ZnF2 on Ir(111) / RPBE//rev-vdW-DF2 (remark: the same calculation in rev-vdW-DF2 missed its lab check on binding energies) / harmonic free energy of adsorption at 10 Pa and 200 °C: 0.38 eV / harmonic free energy of adsorption at 10 Pa and 300 °C: 0.59 eV / harmonic free energy of adsorption at 10 Pa and 400 °C: 0.80 eV
pristine MgO(100) after adsorption of 11.4 HBr/nm², 1.41 nm² surface cell / HSE06//r²SCAN+rVV10 (remark: a rebuilt layer, which a real surface needn't reach) / shift of the vacuum level from the unmodified surface, relative to the potential deep in the slab: 2.60 eV
a-InGaZnO4 (cooling rate 3 K/ps), Zn atom (bonded to 4 O; to 5 O without the defect; 3.81 Å from the defect) at an O vacancy holding one H (charge -1; as H on metal; the missing O was bonded to 2 In, 1 Ga and 1 Zn; nearest metals In at 1.3 Å, In at 2.1 Å, Ga at 2.3 Å, Zn at 2.7 Å and Ga at 3.4 Å) / HSE06 on r²SCAN geometries (remark: such values missed their lab check; a learned potential made the glass; metals trap two of the electrons, and in HSE06 such forms are almost never as stable as charge +1) / ⁶⁷Zn C_Q: -24.4 MHz
c-boron nitride, Na_B / r2SCAN / shortest Na–N separation, defect charge -1: 1.84 Å / off-center displacement of Na (charge state -1): 0.14 Å / shortest Na–N separation, defect charge -2: 1.86 Å / off-center displacement of Na (charge state -2): 0.01 Å
a-HfO2/a-Al2O3 interface with a nearby oxygen vacancy, 0.1 Å into the amorphous Al2O3 from interface 1, total charge +2, reaction: H in the O vacancy + H on a nearby anion → the vacancy + H2 / r2SCAN (remark: one path at one site in one model; only H's modes are counted; not checked against measurements) / zero-point energy correction to the forward activation energy, with hydrogen: -0.137 eV / zero-point energy contribution to the forward reaction barrier for deuterium: -0.097 eV / zero-point vibrational energy correction to the reverse activation barrier, ordinary hydrogen (¹H): -0.020 eV / ΔZPE of the reverse barrier with deuterium: -0.014 eV / ΔZPE of reaction for H: -0.117 eV / zero-point energy correction to the reaction energy, with deuterium: -0.083 eV
CH3CN* dissociation to CH3C* + N* on the NiAl(110) surface exposing both Al and Ni / harmonic transition-state theory on rev-vdW-DF2 (remark: this method missed its lab check on barriers) / log10(k1/s⁻¹), forward step, T = 200 °C: -3.3 / log10(k1/s⁻¹), forward step, T = 300 °C: -0.5 / log10(k1/s⁻¹), forward step, T = 400 °C: 1.4 / common logarithm of the rate constant of the back reaction in s⁻¹ per site, at 300 °C and unit coverages: 1.0 / reactive sticking coefficient at 300 °C (log10): -7.9
hydroxylated α-Al2O3(0001), with 15.3 bridging OH per nm², ordered monolayer of the aminosilane C16H21NSi (O-H* + R-SiMe2(NMe2) → O-SiMe2R* + HNMe2, R = biphenyl-4-yl) / r²SCAN+rVV10 on rev-vdW-DF2 geometries (remark: not checked against measurements; a small difference, which magnifies errors) / reaction energy ΔEr per molecule inserted into the monolayer (from 2.04 to 2.56 molecules/nm², negative if downhill): 0.1 eV
polar orthorhombic (Pca21) HfO2 with Ti on 6.25% of the cation sites, (111) film at +2% biaxial strain, one quasi-random Hf30Ti2O64 cell, uniform polarization reversal with oxygen crossing the cation planes, through Pbcm / r²SCAN+rVV10 (remark: this method missed its lab check; real films switch at far lower fields) / intrinsic Ec from the steepest slope of the path (forward): 16.6 MV/cm / intrinsic switching field from the maximum slope of the energy path, backward: 17.4 MV/cm